Computed values

Crystal; Space group; Functional; Result
C10H4ClNO2S2; Pnma; r2SCAN+rVV10; nearest-neighbour H–Cl distance 2.92 Å
La1 Mg1 P2 Pd2; P-3m1; r²SCAN; "nearest-neighbour Pd–P distance 2.42 Å; nearest-neighbour Mg–Pd distance 2.80 Å; nearest-neighbour La–P distance 3.08 Å"
La2YSc; Pmmm; r²SCAN; "nearest-neighbour La–Sc distance 3.44 Å; nearest-neighbour La–Y distance 3.60 Å"
F6 K1 Rb1 Zr1; P-31c; r²SCAN; "nearest-neighbour Zr–F distance 2.02 Å; nearest-neighbour K–F distance 2.65 Å; nearest-neighbour Rb–F distance 2.83 Å"
Cu1 Ge1 Pt2; Fmmm; r²SCAN; "nearest-neighbour Cu–Ge distance 2.52 Å; nearest-neighbour Pt–Ge distance 2.54 Å"
Al1 Ir2 Sr2; Immm; r²SCAN; "nearest-neighbour Ir–Al distance 2.56 Å; nearest-neighbour Sr–Ir distance 3.12 Å"
Cs1 Mg1 S3 Sc1; Cmcm; r2SCAN+rVV10; "nearest-neighbour Mg–S distance 2.37 Å; nearest-neighbour Sc–S distance 2.63 Å; nearest-neighbour Cs–S distance 3.48 Å"
Ce1 K3 Pm2 Se6; C2/m; r2SCAN+rVV10; "nearest-neighbour Pm–Se distance 2.95 Å; nearest-neighbour Ce–Se distance 2.98 Å; nearest-neighbour K–Se distance 3.28 Å"
Au1 Bi1 Te2; R-3m; r2SCAN+rVV10; "nearest-neighbour Au–Te distance 2.55 Å; nearest-neighbour Bi–Te distance 3.13 Å"
C9H15N3O; P-1; r2SCAN+rVV10; "nearest-neighbour H–N distance 1.03 Å; nearest-neighbour C–H distance 1.08 Å; nearest-neighbour C–O distance 1.25 Å; nearest-neighbour C–N distance 1.31 Å"
Np2 S5 Sr1; P2₁/c; r²SCAN; "nearest-neighbour Np–S distance 2.68 Å; nearest-neighbour Sr–S distance 2.98 Å"
Ba3ZnOs2O9; P63/mmc; r²SCAN; "nearest-neighbour Os–O distance 1.92 Å; nearest-neighbour Zn–O distance 2.11 Å; nearest-neighbour Ba–O distance 2.89 Å"
Am1 Br3 O1; C2/m; r2SCAN+rVV10; "nearest-neighbour Am–O distance 2.16 Å; nearest-neighbour Am–Br distance 2.69 Å"
Ca2Cu3Si2; C2/m; r²SCAN; "nearest-neighbour Cu–Si distance 2.42 Å; nearest-neighbour Ca–Si distance 3.03 Å"
K2MnCr2Se6; C2/m; r2SCAN+rVV10; "nearest-neighbour Mn–Se distance 2.50 Å; nearest-neighbour Cr–Se distance 2.54 Å; nearest-neighbour K–Se distance 3.23 Å"
Cs11Tl6Cl29; C2/m; r2SCAN+rVV10; "nearest-neighbour Tl–Cl distance 2.48 Å; nearest-neighbour Cs–Cl distance 3.41 Å"
HfIrZnAl; F-43m; r²SCAN; "nearest-neighbour Hf–Ir distance 2.73 Å; nearest-neighbour Hf–Zn distance 2.73 Å; nearest-neighbour Ir–Al distance 2.73 Å"
Er2 Mo3 Si4; P2₁/c; r²SCAN; "Si–Si nearest-neighbor distance 2.50 Å; nearest-neighbour Mo–Si distance 2.52 Å; nearest-neighbour Er–Si distance 2.78 Å"
Cl6 Cr2 Rb1; P-31m; r2SCAN+U+rVV10; "nearest-neighbour Cr–Cl distance 2.42 Å; nearest-neighbour Rb–Cl distance 3.23 Å"
B4 Fe9 Ir3; Pm; r²SCAN; "nearest-neighbour Fe–B distance 2.09 Å; nearest-neighbour Ir–B distance 2.12 Å"
Al1 Bi4 Cs6 K3; P6₃/mmc; r2SCAN+rVV10; "nearest-neighbour Al–Bi distance 2.73 Å; nearest-neighbour K–Bi distance 3.63 Å; nearest-neighbour Cs–K distance 3.81 Å"
PtAl4B; I41/amd; r²SCAN; "nearest-neighbour Al–B distance 2.41 Å; nearest-neighbour Pt–Al distance 2.50 Å"
C₆H₈FNO₂; P2₁2₁2₁; r2SCAN+rVV10; "nearest-neighbour H–N distance 1.02 Å; nearest-neighbour C–H distance 1.09 Å; nearest-neighbour C–O distance 1.41 Å; nearest-neighbour C–F distance 1.42 Å"
CsCuHgCl4; P21/m; r2SCAN+rVV10; "nearest-neighbour Cu–Cl distance 2.24 Å; nearest-neighbour Hg–Cl distance 2.42 Å; nearest-neighbour Cs–Cl distance 3.33 Å"
Ag5 Sc6 Zn1; Immm; r²SCAN; "nearest-neighbour Sc–Ag distance 2.93 Å; nearest-neighbour Sc–Zn distance 2.93 Å"
Cu10 La1 Ni2; Fmmm; r²SCAN; "Cu–Cu nearest-neighbor distance 2.40 Å; Ni–Ni nearest-neighbor distance 2.40 Å; nearest-neighbour Ni–Cu distance 2.42 Å; nearest-neighbour La–Cu distance 3.00 Å"
K2 Sc2 Se6 Sn1; C2/m; r2SCAN+rVV10; "nearest-neighbour Sn–Se distance 2.70 Å; nearest-neighbour Sc–Se distance 2.71 Å; nearest-neighbour K–Se distance 3.26 Å"
Cs2NaAsBr6; Fm-3m; r2SCAN+rVV10; "nearest-neighbour As–Br distance 2.64 Å; nearest-neighbour Na–Br distance 2.85 Å; nearest-neighbour Cs–Br distance 3.89 Å"
Ga2 I8 Ra1; C2/m; r2SCAN+rVV10; "nearest-neighbour Ga–I distance 2.56 Å; nearest-neighbour Ra–I distance 3.55 Å"
CaAuZn; Imm2; r²SCAN; "nearest-neighbour Au–Zn distance 2.60 Å; nearest-neighbour Ca–Zn distance 3.10 Å; nearest-neighbour Ca–Au distance 3.13 Å"
Ag6 Pd2 Pt1; C2/m; r²SCAN; "Ag–Ag nearest-neighbor distance 2.81 Å; nearest-neighbour Pd–Ag distance 2.82 Å; nearest-neighbour Pt–Ag distance 2.85 Å"
CuAg4Ga7; P-3m1; r²SCAN; "nearest-neighbour Cu–Ga distance 2.56 Å; Ga–Ga nearest-neighbor distance 2.77 Å; nearest-neighbour Ag–Ga distance 2.78 Å"